Crystal & Space group & Case & Functional & Remark & Result \\
\hline
amorphous oxide with a metal composition of In:Ga:Zn = 1:3:2 & - & In atom (with a share of the trapped electrons; neighbours O at 2.10, 2.13, 2.21 and 2.39 Å; nearest metal In at 2.90 Å; 1.77 Å from the defect) at an O vacancy holding one H (charge -1; as H on metal; the missing O was bonded to 2 In and 1 Ga; nearest metals In at 1.4 Å, In at 1.8 Å, Ga at 2.3 Å, Zn at 3.4 Å and Zn at 3.4 Å) & LAK on r2SCAN geometries & such values missed their lab check, which had only other elements; a learned potential made the glass; metals trap two of the electrons, and in HSE06 such forms are almost never as stable as charge +1 & quadrupole coupling C_Q of ¹¹⁵In -221 MHz; field-gradient asymmetry η 0.81 \\
triply Si-backbonded Si dangling-bond defect with additional Cl close to where Al$_2$O$_3$ meets the (001) face of silicon & - & distance from interface 1 0.9 Å, within Si, upper (001) face adjoining Al$_2$O$_3$ & r²SCAN & one site in one model; one charge is only metastable; a lower structure may be missing; the passivant also bonds to other atoms; the same calculation in HSE06 missed its lab check & transition level above valence band of Si (0/-1) 1.02 eV \\
ZrO$_2$:La (6.25 cat%) in the monoclinic P21/c phase with compensating V_O on 1.56% of sites & - & fully relaxed Zr$_{30}$La$_2$O$_{63}$ supercell, one special quasi-random structure & r2SCAN+rVV10 & - & mean Born effective charge of La 4.34 e; mean Born effective charge of Zr 5.28 e; mean Born effective charge of O -2.65 e \\
hydroxylated α-Al$_2$O$_3$(0001) surface with 15.3 bridging OH groups per nm² & - & C atom (in C4H10AlO; bonded to H, O and 2 C) of the adsorbed product of the step O-H* + AlMe2(OiPr) → O-AlMe(OiPr)* + CH4, coverage = 0.73/nm2 & r2SCAN ΔSCF on r2SCAN+rVV10 geometries & not checked against measurements; the product may have lower forms & core-level C 1s binding-energy shift (relative to C bonded to H, O and 2 C in gaseous AlMe2(OiPr)) -1.45 eV; initial-state part of the C 1s shift (relative to C bonded to H, O and 2 C in gaseous AlMe2(OiPr)) -0.71 eV; final-state (screening) part of the C 1s shift (relative to C bonded to H, O and 2 C in gaseous AlMe2(OiPr)) -0.74 eV \\
gaseous CoMe(CO)4 & - & name: tetracarbonyl(methyl)cobalt & ωB97X-D3(BJ) & - & zero-point energy 1.933 eV \\
the reaction SiF3I* → SiF2I* + F* on Ni/Si-terminated NiSi(111) & - & - & RPBE//rev-vdW-DF2 & not checked against measurements & reaction energy (each species adsorbed separately) -1.02 eV \\
amorphous SiO$_2$ with 4.1 OH per 100 Å² of surface & - & reaction O-H* + Ru(EtCp)2 → O-Ru(EtCp)* + EtCpH (Ru(EtCp)2 = bis(ethylcyclopentadienyl)ruthenium) at a full inhibitor layer of (dimethylamino)trimethylsilane (bound by SiMe3(NMe2) + H* → SiC3H9* + C2H7N; 2.8 per nm²), surface cell area 1.45 nm² & ωB97M-V//r2SCAN+rVV10 & not checked against measurements; one patch of a glass that a learned potential made; the slab has a lower form & reaction energy (from the separated reactants to the adsorbed products) 2.68 eV; reaction energy (from the separated reactants to the separated products) 2.41 eV \\
Os & #194 & freestanding [0001]-oriented nanowire, 0.64 nm in diameter,, 10 atoms per unit cell, T = 300 K, transport along the wire axis & r²SCAN & not checked against measurements; magnetic here, unlike the bulk, perhaps spuriously; functionals differ widely on its moments & ballistic conductance 5.80 G₀; ballistic conductance per cross-sectional area 1.38 ×10¹⁵ S/m²; ratio to the bulk's ballistic conductance per area 0.962; ratio to the bulk's conductivity (at the same constant relaxation time) 0.549; share of the ballistic conductance in the better-conducting spin channel 50 % \\
bare Ru(0001) & - & reaction MoCl5 → MoCl4* + Cl* at a full inhibitor layer of trimethoxy(propyl)silane (bound by Si(nPr)(OMe)3 → SiC6H15O3* + ½ H2; 1.9 per nm²), less one molecule per cell,, 1.57 nm² cell, gas at 10 Pa & transition-state theory on rev-vdW-DF2//r2SCAN+rVV10 & not checked against measurements; other bonds change too; the product can fall back, so it assumes a further step that takes 1 s; with estimated vibrations & log10 of the net rate per site in s⁻¹, ignoring competing reactions (250 °C) 4.1; log10 of the net rate per site in s⁻¹, ignoring competing reactions (400 °C) 3.7; log10 of the net rate per site in s⁻¹, ignoring competing reactions (550 °C) 3.3 \\
wurtzite-type ZnO with magnesium substituted on 50% of the cation sites & - & (0001) film with ε$_{xx}$ = ε$_{yy}$ = +1% in the film plane, one Zn$_{24}$Mg$_{24}$O$_{48}$ SQS supercell, all dipoles reversed together via the layered hexagonal structure & PBEsol & the same calculation in r2SCAN+rVV10 missed its lab check; real films switch at far lower fields & intrinsic coercive field from the path's steepest slope (forward) 16.4 MV/cm; intrinsic coercive field from the path's steepest slope (backward) 16.4 MV/cm \\
amorphous oxide with a metal composition of In:Ga:Zn = 2:1:3 & - & O vacancy holding one H (charge 0; as H on metal; the missing O was bonded to 3 In and 1 Zn; nearest metals In at 2.0 Å, In at 2.1 Å, Zn at 2.4 Å, Zn at 3.2 Å and Zn at 3.2 Å) & LAK on r2SCAN geometries & not checked against measurements; a learned potential made the glass; it may ionize in a larger cell; this form is never the stable one in HSE06 & standard deviation of the whole ESR pattern from In, Ga and H hyperfine splittings 296.9 mT; standard deviation of the whole ESR pattern from In, Ga and H hyperfine splittings (without the nucleus that adds most) 16.3 mT; participation ratio of the spin (as a share of a cell of about 160 atoms) 0.061 \\
rutile SnO$_2$ & - & O monovacancy, lowest-energy configuration for each charge state & HSE06 & not checked against measurements & lowest principal value of the elastic dipole (positive if it expands the crystal) (charge +2, Fermi level at the valence band top) -8.4 eV; middle principal value of the elastic dipole (positive if it expands the crystal) (charge +2, Fermi level at the valence band top) 6.5 eV; highest principal value of the elastic dipole (positive if it expands the crystal) (charge +2, Fermi level at the valence band top) 10.2 eV \\